compound & symmetry & system & method & remark & result \\
\hline
α-quartz SiO2 & P3221 & Ir on Si's site, charge -3, spin 1, about C1 symmetry, nucleus: O with 1 Si at 1.69 Å and 1 Ir at 1.91 Å, part of the defect, 1.91 Å from the atom with the most spin & HSE & the ground state is unsure & isotropic ¹⁷O hyperfine coupling a -8.94 MHz; axial ¹⁷O hyperfine coupling b (A∥ = a + 2b) -14.5 MHz; net spin on the atom (in its Voronoi cell) 0.192 electrons; net s spin on the atom (in its PAW sphere) 0.003 electrons; net p spin on the atom (in its PAW sphere) 0.147 electrons \\
monoclinic HfO₂ & - & Fe on the Hf site, charge +1, spin 5/2, about C1 symmetry, nucleus: O with 1 Fe at 2.05 Å and 3 Hf at 2.10 to 2.22 Å, 2.05 Å from the atom with the most spin & DD-PBE0 on HSE06 geometries & - & isotropic ¹⁷O hyperfine coupling a -13.5 MHz; axial ¹⁷O hyperfine coupling b (A∥ = a + 2b) -3.56 MHz; quadrupole coupling eQVzz/h of ¹⁷O -1.84 MHz; net spin on the atom (in its Voronoi cell) 0.122 electrons \\